First-principles data

Q: What does transition-state theory on rev-vdW-DF2//r²SCAN+rVV10 give for the reaction HCOOH → CHO2* + H* (by C-H scission) on clean Mo(110) (1.12 nm² cell, gas at 10 Pa) (remark: this method missed its lab check on sticking probabilities)?
A: The Arrhenius activation energy of the reaction from the adsorbed state (250 °C) is 0.31 eV, the log10 of the rate constant of the reaction from the adsorbed state in s⁻¹ (250 °C) is 10.6, the log10 of the reverse rate constant in s⁻¹ (250 °C) is 4.9 and the log10 of the reaction probability per collision (250 °C) is 0.0.

Task: estimate the LAK on r²SCAN geometries result for an O atom (neighbours Ga at 1.87 Å (which has 5 O), In at 2.06 Å (5 O), In at 2.12 Å (5 O); 2.68 Å from the defect) at an O vacancy holding two H (charge 0; as two H on metals; the missing O was bonded to 3 In and 1 Zn; nearest metals In at 1.9 Å, In at 2.5 Å, In at 2.5 Å, Zn at 2.6 Å and In at 3.6 Å) in amorphous In-Ga-Zn oxide (In:Ga:Zn = 5:1:3) (remark: such values missed their lab check; a learned potential made the glass).
Answer: quadrupole coupling C_Q of ¹⁷O -4.51 MHz and field-gradient asymmetry η 0.69